Calculated properties

Calculations on CH₃CH(a) → CH₂CH(a) + H(a) on the Ru(0001) facet with harmonic transition-state theory on r2SCAN+rVV10//rev-vdW-DF2 (remark: the same calculation in rev-vdW-DF2 missed its lab check on barriers) yield a lg(k_fwd/s⁻¹) at 200 °C of 10.8, a lg(k_fwd/s⁻¹) at 300 °C of 11.1, a lg(k_fwd/s⁻¹) at 400 °C of 11.3 and a log10 of the reverse rate constant in s⁻¹ at 300 °C, per site at unit coverages of 7.3.